Calculated properties

| Formula | Case | Method | Remark | log10(r/s⁻¹) for barrier crossing per vacant site from the gas at 1 Torr and 25 °C | log10(r/s⁻¹) for barrier crossing per vacant site from the gas at 1 Torr and 250 °C | log10(r/s⁻¹) for barrier crossing per vacant site from the gas at 1 Torr and 600 °C | log10 of the rate constant in s⁻¹ for reaction from the adsorbed state at 25 °C | log10 of the rate constant in s⁻¹ for reaction from the adsorbed state at 250 °C |
|---|---|---|---|---|---|---|---|---|
| α-cristobalite SiO₂(101) with a surface F concentration of 4.9 × 10¹⁴ atoms/cm² | etch step (*O)3SiF + CF3(g) → (*O)2SiF(CF3) + *O• (CF3• breaking the Si-O back bond, from the Si side), A_cell = 1.63 nm² | transition-state theory on rev-vdW-DF2//r2SCAN+rVV10 | r2SCAN+rVV10 missed its lab check on barriers; a lower path may exist; semilocal DFT tends to lower or remove radicals' barriers | -34.9 | -19.1 | -10.5 | -26.6 | -10.2 |